DFT results

We ran PBEsol+SOC on PdPt2Al [P4/mmm] and found that its density of states within about 0.2 eV of the Fermi level is 0.717 states/eV per atom.

We ran BEEF-vdW on hexagonal Mg4CuPdGe2 [#187] (ε = +2% along [1-100], all other strain components zero) and found that its computed band gap is 0.00 eV.